| crystal | system | method | remark | ε(+1/0) above the valence band of orthorhombic-phase HfO$_{2}$ [eV] | thermodynamic (+1/0) charge-state transition level below the CB minimum of orthorhombic-phase HfO$_{2}$ [eV] | (+1/0) charge transition level above the VBM of amorphous SiO$_{2}$ [eV] | thermodynamic transition level (+1/0), energy below the conduction band minimum of amorphous SiO$_{2}$ [eV] |
|---|---|---|---|---|---|---|---|
| interstitial H near the interface of orthorhombic HfO2(100) on amorphous SiO2 | 6.1 Å into the orthorhombic HfO2 from interface 2, bonded to 1 O at charge +1, bonded to 2 Hf at charge -1 | HSE06 | one site in one model; a metastable level; the H stays a proton, with its electrons on the stack's own atoms; its depth differs with its charge; this method missed its lab check | 5.59 | 0.44 | 5.99 | 1.49 |